According to N12, ScNi4In (F-43m, #216) has a volume of 13 Å³ per atom.
According to PBEsol, B4P2AsSb (P-4m2, #115) (remark: without LO-TO splitting) has a highest zone-center phonon frequency of 745 cm⁻¹.